Simulation summary

formula & symmetry & case & method & result \\
\hline
Al & Fm-3m & open step along [11-2] on the (111) surface, unreconstructed, one layer high, from the vicinal (354) surface with terraces 11.4 Å wide & DFT-PBEsol & drop in ledge energy per repeat length on geometry optimization 77 meV; excess broken bonds over the flat terrace per repeat unit of the step edge (bond length ≤ 3.41 Å) 4; unit cell length along the step edge 4.92 Å; height difference between adjacent terraces 2.32 Å \\
Ru & P63/mmc & open step along [1-100] on the (0001) surface, unreconstructed, one layer high, from the vicinal (1 1 -2 11) surface with terraces 7.4 Å wide, mean of two alternating steps & DFT-PBEsol & drop in ledge energy per repeat length on geometry optimization 196 meV; excess broken bonds over the flat terrace per repeat unit of the step edge (bond length ≤ 3.15 Å) 4; unit cell length along the step edge 4.65 Å; height difference between adjacent terraces 2.12 Å \\
Rh & Fm3̄m & step edge parallel to [010] between (100) terraces, unreconstructed, one layer high, from the vicinal (501) surface with terraces 9.4 Å wide & DFT-PBEsol & drop in ledge energy per repeat length on geometry optimization 91 meV; excess broken bonds over the flat terrace per repeat unit of the step edge (bond length ≤ 3.20 Å) 2; unit cell length along the step edge 3.77 Å; height difference between adjacent terraces 1.89 Å \\
CoSi₂ & - & densely packed, square-faceted A step on the (111) facet, fluorite structure, unreconstructed, terrace ending in a whole Si-Co-Si layer, one layer high, from the vicinal (113) surface with terraces 5.4 Å wide, lowest-energy edge termination in PBEsol at midway chemical potentials, whose least coordinated atom is Si with 5 neighbours, with 1 more Si atom per period than the crystal and its terraces would have & DFT-PBEsol & drop in ledge energy per repeat length on geometry optimization 66 meV; excess broken bonds over the flat terrace per repeat unit of the step edge (bond length ≤ 2.76 Å) 2.67; unit cell length along the step edge 3.76 Å; height difference between adjacent terraces 3.07 Å \\
WSi₂ & - & step edge parallel to [11̄0] between (110) terraces, C11b structure, unreconstructed, one layer high, from the vicinal (1 1 -1) surface with terraces 7.8 Å wide, third lowest-energy edge termination in PBEsol at midway chemical potentials, whose least coordinated atom is W with 5 neighbours, with 1 fewer Si atom per period than the crystal and its terraces would have & DFT-PBEsol & drop in ledge energy per repeat length on geometry optimization 265 meV; excess broken bonds over the flat terrace per repeat unit of the step edge (bond length ≤ 3.13 Å) 4; unit cell length along the step edge 4.53 Å; height difference between adjacent terraces 2.27 Å \\
TiN & Fm3̄m & close-packed A-type step (square microfacet) on the N-terminated (111) surface, unreconstructed, one layer high, from the vicinal (223) surface with terraces 12.0 Å wide, lowest-energy edge termination in PBEsol at midway chemical potentials, whose least coordinated atom is N with 3 neighbours, with 0.33 fewer N atoms per period than the crystal and its terraces would have & DFT-PBEsol & drop in ledge energy per repeat length on geometry optimization -1139 meV; excess broken bonds over the flat terrace per repeat unit of the step edge (bond length ≤ 2.53 Å) 0.0; unit cell length along the step edge 2.98 Å; height difference between adjacent terraces 2.43 Å \\